DFT results

A15 AlMo₃ in Pm3̄n, Cr incorporated on the Al sublattice, 1 in 8 / HSE06 (remark: doubtful: it includes the strain energy of another functional's geometry) / substitution energy 2.39 eV
Zr5Pb3Sb in P63/mcm, neutral Zr vacancy (7-fold site), 36-atom cell, from the pure elements / rev-vdW-DF2 (remark: doubtful: it includes the strain energy of another functional's geometry) / defect formation energy 1.48 eV
C15 Ir₂Pu / rVV10 / density of states within about 0.4 eV of the Fermi level 2.255 states/eV per atom / spin polarisation near the Fermi level 74.03 % / largest spin moment on one atom 4.906 μB
Co₄HfV in F4̄3m, Zr incorporated on the Hf sublattice, 1 in 4 / r2SCAN (remark: doubtful) / substitution energy 0.15 eV
Mo₂Ta₃ in R3̄m, neutral vacancy on the Ta sublattice (next to 6 Mo and 8 Ta), 35-atom cell, Ta-rich / r²SCAN-L (remark: doubtful: it includes the strain energy of another functional's geometry) / defect formation energy 4.73 eV
chromium diarsenide (100) in C2/m, 15.3 Å film / r2SCAN (remark: doubtful) / work function 4.68 eV
In₂MgSe₂Te₂ in C2 / HSE06 / lattice constant a 8.574 Å / lattice constant b 12.02 Å / lattice constant c 6.114 Å / density 4.845 g/cm³ / mean distance to the nearest neighbour 2.661 Å / β of the conventional cell 133.5 °
Cu3AsS4 in I-42m, Ge substituting for Cu (site 1 of 2), 1 in 12 / r²SCAN-L (remark: doubtful: it includes the strain energy of another functional's geometry) / substitution energy 1.05 eV
ordered GaP₀.₈Sb₀.₂ in R3m, Si incorporated on the P sublattice (site 2 of 4), 1 in 16 / r2SCAN / lattice constant a 3.935 Å / lattice constant c 48.88 Å / mean distance from the doped site to its 4 nearest neighbours 2.358 Å / change in volume per atom 0.142 %
Ba₇CaSr₄, slab cut parallel to the (101̄0) plane, about 12 Å thick (on the ordered crystal's own axes), with K for the outermost Ba / HSE06 / work function 2.31 eV
FeNi₆Pt₂ in C2/m / SevenNet-0 (machine-learned potential) / lowest optical phonon at the zone centre (negative if imaginary) 76.42 cm⁻¹
Zn2SnSiAs4 in P1 / AM05 (remark: doubtful: it includes the strain energy of another functional's geometry) / energy of formation -0.07 eV/atom
InNi₆Sb in P4/mmm, neutral vacancy on the Ni sublattice (next to 8 Ni and 4 Sb), 32-atom cell, from the pure elements / PBEsol / defect formation energy 0.94 eV
Al₂In₆O₈Pt in Fm3̄m / SevenNet-l3i5 (machine-learned potential) / shear modulus (Hill average) 35.08 GPa / Young's modulus (Hill average) 96.37 GPa / elastic constant C11 200.8 GPa / elastic constant C12 90.00 GPa / elastic constant C44 25.61 GPa / highest zone-centre vibration of the computed cell 557.7 cm⁻¹
BaLaMnNbO₆ in P1 / r2SCAN (remark: not the ground state) / largest spin moment on one atom 4.301 μB
HfOsP in P31m, S incorporated on the P sublattice (next to 6 Hf and 3 Os), 1 in 9 / SCAN / density of states within about 0.4 eV of the Fermi level 0.402 states/eV per atom
Ge₄SnSr₂Zn₃ in P4̄m2, neutral Sr antisite on the Zn site (4-fold site), 30-atom cell, from the pure elements / LDA (remark: doubtful: it includes the strain energy of another functional's geometry) / defect formation energy -0.68 eV
ordered Al₀.₂In₀.₈P₀.₆Sb₀.₄ in Imm2 / r2SCAN / mean distance from Al to its 4 nearest neighbours 2.435 Å
Sc2Pd2Ge3 in Cmcm, (110) surface, 7.8 Å film / LDA (remark: doubtful: it includes the strain energy of another functional's geometry) / surface energy 1.55 J/m2
cadmium chloride in R3̄m, atomically thin sheet, 5 layers / rev-vdW-DF2 / mean electron mass 0.36 m_e
ordered Ta₁.₅Nb₀.₅MnRu₃ in I4mm / AM05 / density of states within about 0.4 eV of the Fermi level 0.679 states/eV per atom / spin polarisation near the Fermi level 14.86 % / largest spin moment on one atom 3.536 μB
ordered WS₀.₅Se₁.₅ in Pmm2, As incorporated on the Se sublattice (site 1 of 3), 1 in 12 / HSE06+D3(BJ) / calculated gap between filled and empty levels 0.000 eV
Pb₄Se₅Sn in Immm / GAM (remark: doubtful: the gap is so narrow that the bands may be inverted) / hole mass (harmonic mean over directions) 0.106 m_e
Se₄SnZr in Cmc2₁ / r²SCAN+D3(BJ) / volume 26.5 Å³/atom